Formula  Symmetry  Case  Theory  Remark  Result
tetragonal SrTiO3  I4/mcm  vacancy of O next to a vacancy of Ti, charge -1, spin 1/2, on the O site with 4 Sr and 2 Ti at a mean 2.49 Å, about C1 symmetry, nucleus: Sr with 12 O at 2.64 to 3.02 Å, 3.02 Å from the atom with the most spin  DD-PBE0 on HSE06 geometries  this charge is never the stable one; some of the distortion may be the host's own  nuclear quadrupole coupling constant of ⁸⁷Sr 25.7 MHz; spin-up minus spin-down electron count in the atom's Voronoi cell 0.000 electrons
Ti(C2H4)F3 dissociation into TiF3 and C2H4 on the Al-terminated (110) surface of γ-TiAl  -  -  rev-vdW-DF2  this method missed its lab check  activation barrier relative to the adsorbed reactant 0.81 eV
H interstitial in amorphous In-Ga-Zn-O (In:Ga:Zn = 1:1:4)  -  156-atom sample no. 1  HSE06 (relaxed in HSE06) + transition-state theory with r2SCAN prefactors  a learned potential made the glass; the activation energy is too high, to judge by measurements  Ea of defect diffusion in charge state +1, 100–400 °C 1.09 eV; common logarithm of the pre-exponential diffusion constant D₀ in cm² s⁻¹, charge state +1, 100 to 400 °C -1.2
bare Cu(100) surface  -  ordered monolayer of the phosphonic acid C12H27O3P (R-PO(OH)2 → RPO3* + H2, R = dodecyl), 4.51 molecules per nm², 2 per cell  optB88-vdW on rev-vdW-DF2 geometries  this kind of calculation missed its lab check; such changes were mostly too negative; noisy by about 0.05 eV  work function shift ΔΦ on coating 0.00 eV
organosilicate glass (SiCOH) with CH2 as a quarter of its bridges (modelled as Si32C16O48H32)  -  reaction Si-O + HCl → Si-Cl + H-O of one molecule with one Si-O bond, at one 1.63 Å bond picked for a low product, with the attacked Si bonded to 3 O and 1 C, and the leaving O to 2 Si at an angle of 148° to the bond  r2SCAN on r2SCAN+rVV10 geometries  barely checked against measurements; the glass is a bond-switching model; probably about 0.2 eV too low, to judge by coupled cluster on molecules  energy of the activated complex relative to the free gas and the bare glass 1.71 eV; barrier height from the molecule's lowest-energy configuration adjacent to the bond 1.62 eV
clean m-HfO2(-111)  -  Si atom (in Cl3Si; bonded to 3 Cl, and to O of the surface) of reacted SiCl4 (split into Cl3Si (on Hf and O) and Cl (on Hf)), coverage 0.76 per nm²  r2SCAN on r2SCAN+rVV10 geometries  other products may be lower  Si Bader charge (ground state) 2.98 e; QTAIM charge of Si in the presence of the core hole, including the hole's charge 2.62 e; change in adsorbate Bader electron population from the ground state to the core-hole state (overestimates electron transfer) 0.32
gas-phase dissociation Al(SiMe3)Cl → AlCl + SiMe3  -  -  r2SCAN-D4//ωB97X-D3(BJ)  not checked against measurements  BDE(0 K) 1.23 eV
molybdenum  Im-3m  O atoms dispersed at random in the lattice interstices, 6.0 per 100 lattice sites, atoms at rest, averaged over directions  PBEsol + Kubo-Greenwood  not checked against measurements; not fully relaxed  ρ0 42.8 uOhm cm; residual electrical resistivity normalized by defect concentration 7.1 μΩ cm per % of sites